Crystal; Space group; Case; experiment; Method; Remark; Result
Pd2Si; P-62m; -3% biaxial strain in the (0001) plane; -; r2SCAN; -; "density of states within about 0.2 eV of the Fermi level 0.226 states/eV per atom; energy relative to the unstrained cell 14.12 meV/atom; mean in-plane stress, positive in tension -5.785 GPa"
cinnabar mercury telluride; -; -; HgTe (F-43m): formation enthalpy = -33.9 kJ/mol, or -0.176 eV/atom (298 K); PET-OMAD-S (machine-learned potential); -; formation energy -0.10 eV per atom
rhombohedral Li9P2N; R-3m; -1.5% biaxial strain in the (10-10) plane; -; PBEsol; -; volume 15.8 Å³ per atom
Li4Cl3Br; C2/m; +1.5% biaxial strain in the (001) plane; -; MACE-MPA-0 (machine-learned potential); -; "energy relative to the unstrained cell 1.496 meV/atom; mean in-plane stress, positive in tension 0.839 GPa"
monoclinic WTaGe2Si2; C2; -; -; PET-OMat-S (machine-learned potential); -; "shear modulus (Hill average) 96.48 GPa; Young's modulus (Hill average) 244.4 GPa; Poisson's ratio (Hill average) 0.266; longitudinal speed of sound in a polycrystal 5.404 km/s; transverse speed of sound in a polycrystal 3.050 km/s; elastic Debye temperature 408.6 K"
monoclinic PtSnS2Se2; C2/m; -; -; vdW-DF-C09; -; density of states within about 0.2 eV of the Fermi level 0.071 states/eV per atom
tetragonal Hg6ZnS7 (mercury zinc sulfide); I-4m2; at 1 GPa; -; LDA; -; change in volume -1.386 %
BaCoNiAs2; I-4m2; -; -; PW91; doubtful: it includes the strain energy of another functional's geometry; formation energy -0.57 eV per atom
orthorhombic perovskite rubidium niobate; -; -; -; PBEsol; -; calculated band gap 2.14 eV
monoclinic ZrAl5C6 (zirconium aluminum carbide); C2/m; -; -; r2SCAN; -; "shortest distance from C to its first shell of neighbours 2.085 Å; longest distance from C to its first shell of neighbours 2.247 Å"
Y3Ti3Al2C2; P4mm; -; -; PBE; -; "density 4.319 g/cm³; mean distance to the nearest neighbour 2.362 Å; lattice constant a 4.535 Å; lattice constant c 9.126 Å; mean distance from the Y site to its first shell of neighbours 2.283 Å"
orthorhombic CuTaS3 (copper tantalum sulfide); Pnma; -1.5% uniaxial strain along [001]; -; GLLB-SC; doubtful; hole mass (harmonic mean over directions) 1.016 m_e
RhCu2Al6; C2/m; +2% uniaxial strain along [100]; -; PET-OMat-S (machine-learned potential); -; volume 16.7 Å³ per atom
monoclinic VCl2Br2; Cm; at 3 GPa; -; PBE+D3(BJ); -; volume 22.5 Å³ per atom
tetragonal Sr2TiNbO6 (strontium titanium niobium oxide); P4/mmm; -; -; PET-OMat-S (machine-learned potential); -; volume 13.0 Å³ per atom
fcc palladium; -; -3% biaxial strain in the (110) plane, other dimensions held; -; PBEsol; -; "density of states within about 0.2 eV of the Fermi level 1.953 states/eV per atom; mean Fermi velocity 3.250 10⁵ m/s; energy relative to the unstrained cell 40.20 meV/atom; mean in-plane stress, positive in tension -16.34 GPa"
cubic ordered Sc0.25In0.75N; Pm-3m; -3% biaxial strain in the (001) plane; -; PBEsol; -; volume 11.9 Å³ per atom
Pb2BiTaO6; Amm2; -; -; r2SCAN+rVV10; -; formation energy -1.86 eV per atom
monoclinic K4CuAgP2 (potassium copper silver phosphide); C2/m; +1% biaxial strain in the (100) plane; -; SevenNet-l3i5 (machine-learned potential); -; "energy relative to the unstrained cell 0.563 meV/atom; mean in-plane stress, positive in tension 0.314 GPa"
tetragonal Sr2RuNbO6 (strontium ruthenium niobium oxide); P4/mmm; -; -; SevenNet-l3i5 (machine-learned potential); -; volume 13.2 Å³ per atom
orthorhombic Ta3SbO10; Pmm2; -1.2% uniaxial strain along [001]; -; optB88-vdW; -; mean electron effective mass 0.61 electron masses
monoclinic Mn2BO4; P2_1/c; -; -; r2SCAN; -; net magnetic moment 1.29 μB per atom
chalcopyrite silver gallium sulfide; -; -; static permittivity = 8.37 (chalcopyrite); PBEsol; doubtful; static dielectric constant 10.2
Ta2WC3; P-3m1; -; -; PET-OMat-S (machine-learned potential); -; lowest optical phonon at the zone centre (negative if imaginary) 69.65 cm⁻¹